MgSnSeTe (P4/mmm), +1.5% uniaxial strain along [110]
functional: PET-OMat-S (machine-learned potential)
volume: 27.7 Å³ per atom

WMoO$_{6}$ (P2$_{1}$/m), -1.5% biaxial strain in the (001) plane
functional: PBEsol
remark: doubtful: the gap is so narrow that the bands may be crossed or inverted
computed smallest direct gap: 0.139 eV

InGaN$_{2}$ (P$\bar{4}$m2)
functional: PBE
volume: 13.8 Å³ per atom

Sr2SnMnO6 (P-3m1)
functional: mBJ
remark: not the ground state
largest spin moment on one atom: 2.701 μB

Ca$_{2}$BiCl (P3m1), on the lattice of Ca2SbCl
functional: PBEsol
remark: doubtful
mean electronic relative permittivity: 6.444
long-wavelength refractive index (mean over directions): 2.538

Zr$_{2}$TiSnTe$_{8}$ (P2/m)
functional: PBE
volume: 32.1 Å³ per atom

CoPtNi (P3m1)
functional: PET-OMat-S (machine-learned potential)
formation energy: 0.00 eV per atom

Fe$_{2}$CoPd$_{3}$Ni$_{2}$ (Amm2)
functional: PET-OMat-S (machine-learned potential)
shear modulus (Hill average): 77.00 GPa
Young's modulus (Hill average): 198.4 GPa
Poisson's ratio (Hill average): 0.288
longitudinal speed of sound in a polycrystal: 5.149 km/s
transverse speed of sound in a polycrystal: 2.809 km/s
elastic Debye temperature: 397.6 K